| Compound | Symmetry | Case | Functional | E<sub>ad</sub> of F using RPBE [eV] |
|---|---|---|---|---|
| NbGeSb(001) surface | No. 129 | slab: large | RPBE | -0.083 |